Computed values

Crystal; Case; Functional; Remark; Generalised configuration coordinate offset ΔQ between the +1 and 0 charge states [amu^½ Å]; Maximum ionic displacement between the +1 and 0 charge states [angstrom]
AsGa; H(i)–V(As) center, total spin moment of 1 μB in the +1 charge state and 0 μB in the 0 charge state; HSE06; one charge is never the lowest (negative U); 10.32; 0.90